Computed values

| formula | space group | system | method | remark | result |
|---|---|---|---|---|---|
| CdI2 | P-3m1, trigonal | In-for-Cd substitution (In_Cd) (site 3 of 3), 1 in every 12 substituted | MS-B86bl | - | net spin moment of the cell 1 μB; largest spin moment on one atom 0.339 μB |
| La5SnTe4 | I4/m, tetragonal | - | HSE | doubtful: it includes the strain energy of another functional's geometry | energy of formation -1.69 eV/atom |